Calculated properties

## amorphous SiO2 with 4.1 OH/nm², reaction O-H* + Hf(NMe2)4 → O-Hf(NMe2)3* + HNMe2 (Hf(NMe2)4 = tetrakis(dimethylamido)hafnium) at a full inhibitor layer of 1,2,4-triazole (bound by triazole + OH* → C2H2N3* + H2O; 3.4 per nm²), 1.45 nm² cell, gas at 10 Pa
transition-state theory on rev-vdW-DF2//r2SCAN+rVV10 results
remark: not checked against measurements; a higher saddle may lie on the way; an unconfirmed saddle; one patch of a glass that a learned potential made; other bonds change too; the slab has a lower form; with estimated vibrations
log10 of the net rate per site in s⁻¹, ignoring competing reactions (150 °C): -7.9
log10 of the net rate per site in s⁻¹, ignoring competing reactions (250 °C): -7.3
log10 of the net rate per site in s⁻¹, ignoring competing reactions (350 °C): -6.9